At the LDA level, substitutional zinc on the gallium site (ZnGa) in InGeGaTe3 (P3m1) (1/4 substitution) shows a mean density of states in a window of roughly ±0.4 eV centred on EF of 0.372 states/eV per atom. At the r2SCAN level, substitutional gallium on the indium site (GaIn) in PtIn2 (Fm-3m) (2.5% Ga-doped) shows a mean density of states in a window of roughly ±0.4 eV centred on EF of 0.375 states/eV per atom. According to optB88-vdW, substitutional lead on the indium site (PbIn) in Nb4InGaB2 (P-6m2) (1/4 substitution) has a mean density of states in a window of roughly ±0.4 eV centred on EF of 0.351 states/eV per atom. At the vdW-DF2 level, Ti3Cu4Si2 (P-62m) shows a mean density of states in a window of roughly ±0.4 eV centred on EF of 0.555 states/eV per atom. At the LDA level, PuZn2 (Fd-3m) shows a mean density of states in a window of roughly ±0.4 eV centred on EF of 1.826 states/eV per atom, a spin polarisation in the vicinity of the Fermi level of 69.76 % and a maximum spin magnetic moment on a single atom of 5.090 Bohr magnetons. At the r2SCAN level, substitutional gallium on the aluminum site (GaAl) (next to 6 Ag and 4 Al) in YAg7Al5 (C2) (1/10 substitution) shows a mean density of states in a window of roughly ±0.4 eV centred on EF of 0.274 states/eV per atom. According to vdW-DF2, a neutral germanium vacancy defect (VGe) (site 6 of 6) in Sn4Ge3 (P1) (calculated in a cell of 28 atoms) has a mean density of states in a window of roughly ±0.4 eV centred on EF of 0.316 states/eV per atom. At the rVV10 level, a neutral copper vacancy defect (VCu) (4-fold site) in Cu7BiO12 (Im-3) (calculated in a cell of 40 atoms) shows a mean density of states in a window of roughly ±0.4 eV centred on EF of 0.581 states/eV per atom. According to LDA, SrTiPt2Al (I-4m2) has a mean density of states in a window of roughly ±0.4 eV centred on EF of 0.931 states/eV per atom. According to PBEsol, substitutional sulfur on the arsenic site (SAs) (site 3 of 4) in In3Al3N2As4 (P3m1) (1/12 substitution) has a mean density of states in a window of roughly ±0.4 eV centred on EF of 0.107 states/eV per atom. At the r2SCAN level, a neutral iridium-on-platinum antisite (IrPt) (site 2 of 3) in IrPt3Ge4 (Pm) (calculated in a cell of 32 atoms) shows a mean density of states in a window of roughly ±0.4 eV centred on EF of 0.247 states/eV per atom. According to vdW-DF-C09, Pb substituting for Mg in Mg2Au9Ag (P4/mmm) (1 in 4) has a mean density of states in a window of roughly ±0.4 eV centred on EF of 0.301 states/eV per atom. At the WC level, Au5Ag2In6Sb2 (P1) shows a mean density of states in a window of roughly ±0.4 eV centred on EF of 0.319 states/eV per atom. According to r2SCAN, substitutional phosphorus on the indium site (PIn) in InBi (P4/nmm) (1/16 substitution) has a mean density of states in a window of roughly ±0.4 eV centred on EF of 0.337 states/eV per atom. At the HSEsol level, a neutral tantalum vacancy defect (VTa) (site 2 of 2) in NaSr2Ta3O9 (P-3m1) (calculated in a cell of 30 atoms) shows a mean density of states in a window of roughly ±0.4 eV centred on EF of 0.224 states/eV per atom. According to r2SCAN, a neutral C vacancy (site 3 of 3) in HfTi3Mo4C8 (P2/m) (32-atom cell) has a mean density of states in a window of roughly ±0.4 eV centred on EF of 0.325 states/eV per atom.